Computed values

Within r2SCAN on r2SCAN+rVV10 geometries, a surface Mo atom (bonded to 10 Mo, and to Hf of the adsorbate; 0.1 Å below the adsorbate-free surface's top heavy atom) beside intact adsorbed Hf(OEt)4 on bare Mo(110) (coverage 0.65 per nm²) is found to have a ground-state q_Bader(Mo) of -0.32 e and a Bader charge on Mo in the core-hole state, including the charge of the hole of -0.78 e.
A Mo atom (bonded to 2 O and 2 Cl, and to O of the surface) of intact adsorbed MoO2Cl2 on aminated m-HfO2(001) with 3.8 bridging NH2/nm² and 3.8 bridging OH/nm² (surface coverage 0.95 nm⁻²) was studied in r2SCAN on r2SCAN+rVV10 geometries (remark: the surface is metastable, as it has a lower form; less sure, as electrons probably drifted into a level that the hole pulls down), where its Bader charge on Mo in the core-hole state, including the charge of the hole equals 2.24 e and its screening electrons gained by the adsorbate with the core hole (Bader count, which overstates charge transfer) equals 0.42.